Calculated properties

Crystal  Symmetry  System  Theory  Remark  Result
amorphous InGaZnO4 of low density (5.53 g/cm³)  -  In atom (with a share of the trapped electrons; neighbours O at 2.08, 2.09 and 2.18 Å; nearest metal Ga at 2.60 Å; 2.91 Å from the defect) at interstitial H (charge -1; as a hydroxyl; nearest metals Zn at 2.3 Å, In at 2.6 Å, Zn at 2.9 Å, In at 2.9 Å and Ga at 2.9 Å)  HSE06 ΔSCF on r2SCAN geometries  not checked against measurements; a learned potential made the glass; metals trap two of the electrons, and in HSE06 such forms are almost never as stable as charge +1; without the cell's charged background, about 0.2 eV higher per unit of positive charge  In 3d BE shift vs. mean In BE of the defect-free film -0.29 eV
bixbyite In2O3  Ia-3  Na on In's site, charge 0, on the In site with 6 O at 2.13 to 2.23 Å, atom: In with 5 O at 2.08 to 2.21 Å, 3.4 Å from the defect  r2SCAN ΔSCF  such values missed their lab check, which had only other elements  In 3d binding energy shift with respect to the corresponding site in the pristine bulk 0.14 eV; In 3d core-level binding energy shift relative to the average over In sites in the perfect crystal 0.16 eV; initial-state term of ΔEB(In 3d) (defective minus perfect crystal, same site) 0.18 eV; screening contribution to the In 3d binding-energy shift with respect to the corresponding site in the pristine crystal -0.04 eV
amorphous oxide of In and Ga in the atomic ratio 1:5  -  In atom (with a share of the trapped electrons; neighbours O at 2.17, 2.18, 2.24, 2.34 and 2.48 Å; nearest metal In at 2.77 Å; 2.74 Å from the defect) at interstitial H (charge -1; as a hydroxyl; nearest metals Ga at 2.4 Å, Ga at 2.7 Å, In at 2.7 Å, Ga at 2.9 Å and Ga at 3.6 Å)  r2SCAN ΔSCF  not checked against measurements; a learned potential made the glass; metals trap two of the electrons, and in HSE06 such forms are almost never as stable as charge +1; includes a lasting rearrangement of the glass; without the cell's charged background, about 0.2 eV higher per unit of positive charge  In 3d BE shift vs. mean In BE of the defect-free film -0.20 eV
amorphous oxide with a metal composition of In:Ga:Zn = 2:1:1  -  In atom (with a share of the trapped electrons; neighbours O at 2.03, 2.10 and 2.16 Å; nearest metal Zn at 2.67 Å; 1.83 Å from the defect) at an O vacancy (charge 0; the missing O was bonded to 3 In and 1 Zn; nearest metals Zn at 1.7 Å, In at 1.8 Å, In at 2.2 Å, In at 2.6 Å and Zn at 3.5 Å)  r2SCAN ΔSCF  not checked against measurements; a learned potential made the glass  In 3d BE shift vs. mean In BE of the defect-free film -0.36 eV
amorphous In-Ga-Zn oxide (In:Ga:Zn = 5:1:3)  -  In atom (with a share of the trapped electrons; neighbours O at 2.16, 2.21, 2.33, 2.34 and 2.46 Å; nearest metal In at 2.84 Å; 3.48 Å from the defect) at interstitial H (charge -1; as a hydroxyl; nearest metals Zn at 2.5 Å, Zn at 2.6 Å, Zn at 2.6 Å, In at 2.9 Å and In at 2.9 Å)  HSE06 ΔSCF on r2SCAN geometries  not checked against measurements; a learned potential made the glass; metals trap two of the electrons, and in HSE06 such forms are almost never as stable as charge +1; includes a lasting rearrangement of the glass; without the cell's charged background, about 0.2 eV higher per unit of positive charge  In 3d BE shift vs. mean In BE of the defect-free film -0.12 eV
amorphous oxide with a metal composition of In:Ga:Zn = 3:1:2  -  random atom, free of defects  HSE06 ΔSCF on r2SCAN geometries  not checked against measurements; a learned potential made the glass  ΔEB(In 3d) relative to the In average in the defect-free film (mean of 14 sites) -0.01 eV; In 3d BE shift vs. the defect-free film's In mean (lowest of 14 sites) -0.35 eV; maximum ΔEB(In 3d) over 14 sites, referenced to the mean for In in the defect-free film 0.31 eV; 1σ scatter in ΔEB(In 3d) over 14 sites 0.22 eV; In 3d ⟨ΔEb⟩ over the 10 sites with bonds to 5 O (zero at the mean In binding energy of the film without defects) 0.03 eV; In 3d ⟨ΔEb⟩ over the 4 sites with bonds to 6 O (zero at the mean In binding energy of the film without defects) -0.13 eV
amorphous oxide with a metal composition of In:Ga:Zn = 10:1:1  -  In atom (with a share of the trapped electrons; neighbours O at 2.12, 2.15 and 2.16 Å; nearest metal In at 2.87 Å; 1.53 Å from the defect) at an O vacancy (charge 0; the missing O was bonded to 3 In; nearest metals In at 1.5 Å, In at 1.9 Å, In at 2.6 Å, In at 3.0 Å and In at 3.5 Å)  LAK ΔSCF on r2SCAN geometries  not checked against measurements; a learned potential made the glass  In 3d BE shift vs. mean In BE of the defect-free film 0.17 eV
a-Al2O3/a-InGaZn4O7 stack  -  In atom (bonded to 6 O at 2.13 to 2.32 Å; 0.7 Å into the amorphous InGaZn4O7 from the interface) in a stack  HSE06 ΔSCF  atoms' shifts narrowly missed their lab check; one small model of the interface  In 3d core-level shift with respect to the mean binding energy in the a-InGaZn4O7 interior 0.41 eV
amorphous oxide with a metal composition of In:Ga:Zn = 1:1:2  -  In atom (neighbours O at 2.08, 2.09, 2.23 and 2.37 Å; H at 1.73 Å; nearest metal Zn at 2.87 Å; 1.73 Å from the defect) at an O vacancy holding two H (charge 0; as two H on metals; the missing O was bonded to 1 In and 3 Zn; nearest metals Zn at 1.8 Å, In at 2.1 Å, Zn at 2.1 Å, Zn at 2.6 Å and Zn at 3.5 Å)  LAK ΔSCF on r2SCAN geometries  not checked against measurements; a learned potential made the glass  In 3d BE shift vs. mean In BE of the defect-free film 0.13 eV
amorphous oxide with a metal composition of In:Ga:Zn = 5:1:6  -  In atom (with a share of the trapped electrons; neighbours O at 2.16, 2.19 and 2.21 Å; nearest metal Zn at 2.64 Å; 3.49 Å from the defect) at interstitial H (charge -1; as a hydroxyl; nearest metals Zn at 2.4 Å, Zn at 2.5 Å, Zn at 2.5 Å, Ga at 2.7 Å and In at 2.8 Å)  r2SCAN ΔSCF  not checked against measurements; a learned potential made the glass; it may ionize in a larger cell; metals trap two of the electrons, and in HSE06 such forms are almost never as stable as charge +1; includes a lasting rearrangement of the glass; without the cell's charged background, about 0.2 eV higher per unit of positive charge  In 3d BE shift vs. mean In BE of the defect-free film -0.45 eV
amorphous oxide of In and Ga in the atomic ratio 3:1  -  nearest metal to an H on metal at interstitial H (charge -1)  r2SCAN ΔSCF  not checked against measurements; a learned potential made the glass; without the cell's charged background, about 0.2 eV higher per unit of positive charge; some sites aren't minima in HSE06; some sites include a lasting rearrangement of the glass; most sites probably have a lower form  mean In 3d core-level binding-energy shift over 13 In sites (relative to the In mean in the defect-free film) -0.28 eV; lowest In 3d chemical shift from the mean indium binding energy in the defect-free film (13 sites where the atom is indium) -0.56 eV; shift in In 3d core-electron binding energy (ΔCEBE) from the In average of the film without defects, maximum of 13 indium sites 0.12 eV; average In 3d BE shift for the 4 sites with 4 O and 1 H nearest neighbors (vs. the In mean in the defect-free film) -0.02 eV; average In 3d BE shift for the 8 sites with 5 O and 1 H nearest neighbors (vs. the In mean in the defect-free film) -0.41 eV
a-Al2O3/a-In3GaZn2O8 stack  -  In atom (bonded to 4 O at 2.08 to 2.12 Å; 4.0 Å from the defect's centre; 0.8 Å into the amorphous Al2O3 from the interface) at an O vacancy with added H (charge +3; 2.2 Å into the amorphous In3GaZn2O8 from the interface) in a stack  HSE06 ΔSCF  atoms' shifts narrowly missed their lab check; one small model of the interface; includes a wider rearrangement of the stack; atoms move off their sites; the passivant doesn't stay bonded at the defect  In 3d core-level shift relative to the same atom in the defect-free structure 1.26 eV
amorphous oxide of In and Ga in the atomic ratio 1:2  -  metal with a share of the trapped electrons at an O vacancy (charge 0)  LAK ΔSCF on r2SCAN geometries  not checked against measurements; a learned potential made the glass; some sites include a lasting rearrangement of the glass  mean In 3d core-level binding-energy shift over 8 In sites (relative to the In mean in the defect-free film) -0.36 eV; lowest In 3d chemical shift from the mean indium binding energy in the defect-free film (8 sites where the atom is indium) -0.71 eV; shift in In 3d core-electron binding energy (ΔCEBE) from the In average of the film without defects, maximum of 8 indium sites 0.03 eV; dispersion (1 s.d.) of indium 3d core-level shifts among the 8 such sites occupied by indium 0.24 eV; In 3d ⟨ΔEb⟩ over the 3 sites with bonds to 3 O (zero at the mean In binding energy of the film without defects) -0.22 eV; In 3d ⟨ΔEb⟩ over the 4 sites with bonds to 4 O (zero at the mean In binding energy of the film without defects) -0.38 eV
amorphous oxide of In and Ga in the atomic ratio 2:1  -  In atom (neighbours O at 2.05, 2.17, 2.19, 2.21 and 2.37 Å; H at 1.89 Å; nearest metal Ga at 3.11 Å; 1.89 Å from the defect) at an O vacancy holding two H (charge +2; as one H on metal and a hydroxyl; the missing O was bonded to 3 In and 1 Ga; nearest metals In at 2.1 Å, Ga at 2.1 Å, In at 2.4 Å, In at 2.6 Å and In at 3.3 Å)  r2SCAN ΔSCF  not checked against measurements; a learned potential made the glass; without the cell's charged background, about 0.2 eV higher per unit of positive charge  In 3d BE shift vs. mean In BE of the defect-free film 0.14 eV
a-HfO2/a-InGa3Zn2O8 stack  -  In atom (bonded to 6 O at 2.13 to 2.19 Å; 5.0 Å into the amorphous InGa3Zn2O8 from the interface) in a stack  PBEsol ΔSCF on HSE06 geometries  atoms' shifts narrowly missed their lab check; one small model of the interface  In 3d core-level shift with respect to the mean binding energy in the a-InGa3Zn2O8 interior -0.02 eV; initial-state component of the indium 3d chemical shift from the mean peak position inside the amorphous InGa3Zn2O8 -0.03 eV; In 3d final-state shift vs. the mean BE inside the a-InGa3Zn2O8 layer 0.01 eV
amorphous In-Ga oxide (In:Ga = 1:1)  -  In atom (with a share of the trapped electrons; neighbours O at 2.08, 2.14, 2.19 and 2.21 Å; nearest metal In at 2.93 Å; 2.53 Å from the defect) at interstitial H (charge -1; as a hydroxyl; nearest metals Ga at 2.3 Å, In at 2.5 Å, In at 2.7 Å, In at 2.7 Å and In at 2.9 Å)  r2SCAN ΔSCF  not checked against measurements; a learned potential made the glass; metals trap two of the electrons, and in HSE06 such forms are almost never as stable as charge +1; without the cell's charged background, about 0.2 eV higher per unit of positive charge  In 3d BE shift vs. mean In BE of the defect-free film -0.45 eV